Simulation summary

formula & symmetry & case & method & remark & result \\
\hline
tantalum tungsten nitride TaW3N4 & C2, monoclinic & - & DFT (PBEsol) & - & DOS near EF (about ±0.4 eV) 0.351 states/eV per atom; Γ-point frequency of the computational cell's topmost phonon branch 586.7 cm⁻¹; energy of mixing ΔE_mix (reference states: WN and TaN, both in space group I41md) -5.993 meV/atom \\
MnFe6Co intermetallic & I4/mmm, tetragonal & neutral cobalt vacancy defect (Vac_Co), 32-atom supercell & DFT (r2SCAN) & - & DOS near EF (about ±0.4 eV) 0.774 states/eV per atom; near-EF spin polarization -58.00 %; total spin moment ms of the cell 83.49 Bohr magnetons; maximum spin magnetic moment on a single atom 3.335 Bohr magnetons \\
Fe7Co2 intermetallic & P-3m1, trigonal & gold on the iron site (Au_Fe) (next to 4 Co and 4 Fe), 1 out of 28 & DFT (r2SCAN) & - & DOS near EF (about ±0.4 eV) 0.504 states/eV per atom; near-EF spin polarization -48.31 %; total spin moment ms of the cell 87.66 Bohr magnetons; maximum spin magnetic moment on a single atom 2.922 Bohr magnetons \\
Hf3SnN2 & P63/mmc & neutral Sn vacancy, 36-atom cell & HISS & - & DOS near EF (about ±0.4 eV) 0.251 states/eV per atom \\
B2 MnNi & - & bismuth on the nickel site (Bi_Ni), 25% Bi-doped & HISS & doubtful & DOS near EF (about ±0.4 eV) 0.196 states/eV per atom; near-EF spin polarization 17.30 %; total spin moment ms of the cell 19.34 Bohr magnetons; maximum spin magnetic moment on a single atom 4.357 Bohr magnetons \\
Mg2Rh3Si & Cmmm & - & hybrid DFT (HSE06) & - & DOS near EF (about ±0.4 eV) 0.179 states/eV per atom \\
ordered Sr0.5Ca0.5RuO3 & Amm2, orthorhombic & chlorine on the oxygen site (Cl_O) (site 2 of 4), 1 out of 18 & r2SCAN+rVV10 & - & DOS near EF (about ±0.4 eV) 0.629 states/eV per atom \\
Mg2AgPd3Zn2 intermetallic & Fmmm, orthorhombic & - & LDA (VWN) & - & DOS near EF (about ±0.4 eV) 0.328 states/eV per atom \\
Ba2Ag3In6 intermetallic & P31m, trigonal & - & BEEF-vdW & - & DOS near EF (about ±0.4 eV) 0.521 states/eV per atom \\
In3S2Se2 & R3m, rhombohedral & - & DFT (PBEsol) & - & DOS near EF (about ±0.4 eV) 0.325 states/eV per atom \\
magnesium rhodium carbide Mg2Rh6C & Fm-3m, cubic & - & DFT (LDA) & - & DOS near EF (about ±0.4 eV) 0.771 states/eV per atom \\
ruthenium aluminum boride Ru4Al3B2 & P4/mmm, tetragonal & neutral boron vacancy defect (Vac_B), 36-atom supercell & hybrid DFT (HSE06) & - & DOS near EF (about ±0.4 eV) 0.265 states/eV per atom \\
Ag12SnSb3 & Fmm2 & - & DFT (PBEsol) & - & DOS near EF (about ±0.4 eV) 0.250 states/eV per atom; energy of mixing ΔE_mix (reference states: Ag3Sn and Ag3Sb, both in space group Pmmn) -2.057 meV/atom \\
magnesium lanthanum silicide MgLa2Si2 & P4/mbm, tetragonal & - & AM05 & - & DOS near EF (about ±0.4 eV) 0.453 states/eV per atom \\
S3SeVW & Imm2, orthorhombic & neutral selenium antisite on the tungsten site (Se_W), 24-atom supercell & r2SCAN+D3(BJ) & - & DOS near EF (about ±0.4 eV) 0.258 states/eV per atom; near-EF spin polarization -25.31 %; total spin moment ms of the cell 3.903 Bohr magnetons; maximum spin magnetic moment on a single atom 1.008 Bohr magnetons \\
yttrium bismuth oxide Y2BiO2 & I4/mmm, tetragonal & - & mBEEF & - & DOS near EF (about ±0.4 eV) 0.119 states/eV per atom \\
WMo6 intermetallic & I4/mmm, tetragonal & - & AM05 & - & DOS near EF (about ±0.4 eV) 0.643 states/eV per atom \\
ordered Zr1.5Ti1.5Au & Pmm2, orthorhombic & neutral zirconium antisite on the gold site (Zr_Au) (site 1 of 2), 32-atom supercell & HISS & - & DOS near EF (about ±0.4 eV) 0.702 states/eV per atom \\
NbNiAl2 & P4/mmm & - & SCAN+rVV10 & - & DOS near EF (about ±0.4 eV) 0.394 states/eV per atom \\
Ti13Co2 intermetallic & P-1, triclinic & neutral titanium antisite on the cobalt site (Ti_Co), 30-atom supercell & BEEF-vdW & - & DOS near EF (about ±0.4 eV) 1.289 states/eV per atom \\
Pd2AgZn & P4/mmm & Ga substituting for Zn, 25% Ga & r2SCAN+SOC & - & DOS near EF (about ±0.4 eV) 0.251 states/eV per atom \\
CoAu2Cu3Sn6 intermetallic & P3m1, trigonal & neutral gold vacancy defect (Vac_Au) (next to 1 Co, 1 Cu and 6 Sn), 36-atom supercell & hybrid DFT (HSE06) & - & DOS near EF (about ±0.4 eV) 0.345 states/eV per atom \\
Hf2NiAl3 intermetallic & R-3m, rhombohedral & neutral nickel vacancy defect (Vac_Ni), 24-atom supercell & vdW-DF3-opt2 & - & DOS near EF (about ±0.4 eV) 0.840 states/eV per atom \\
PdGa4Al intermetallic & I4/mcm, tetragonal & - & SCAN+rVV10 & - & DOS near EF (about ±0.4 eV) 0.216 states/eV per atom \\